Calculated properties

| Formula | System | Theory | Remark | Shortest adsorbate–surface O–La distance [Å] | Shortest adsorbate–surface C–La distance [Å] | Shortest adsorbate–surface C–O distance [Å] | Shortest hydrogen bond donated by surface O-H groups, H···O distance [Å] | Largest change in Mo-C bond length on adsorption [Å] | Largest change in C-O bond length on adsorption [Å] |
|---|---|---|---|---|---|---|---|---|---|
| Mo(CO)6 on the (0001) face of hydroxylated hexagonal La2O3 with 10.0 OH/nm² | coverage 0.83 per nm², intact | r2SCAN+rVV10 | one of several forms of this termination; the surface is metastable, as it has a lower form; a bond of the surface opens | 2.50 | 3.03 | 1.30 | 2.16 | 0.190 | 0.146 |